Calculations on monoclinic Zn₃MgSi₂O₈ (Cm) with SevenNet-0+D3(BJ) (machine-learned potential) (remark: doubtful: the cell and its end members may not have kept one structure) yield a ΔE_mix vs. Cmc21 Mg₂SiO₄ and Cmc21 Zn₂SiO₄ of -0.686 meV atom⁻¹.

Calculations on MgZnSiO4 (Cmc21) with SevenNet-0+D3(BJ) (machine-learned potential) (remark: doubtful: the cell and its end members may not have kept one structure) yield a ΔE_mix vs. Cmc21 Mg₂SiO₄ and Cmc21 Zn₂SiO₄ of -0.746 meV atom⁻¹.

With SevenNet-0+D3(BJ) (machine-learned potential), we obtain for monoclinic ZnMg₃Si₂O₈ (Cm) (remark: doubtful: the cell and its end members may not have kept one structure) a ΔE_mix vs. Cmc21 Mg₂SiO₄ and Cmc21 Zn₂SiO₄ of -2.567 meV atom⁻¹.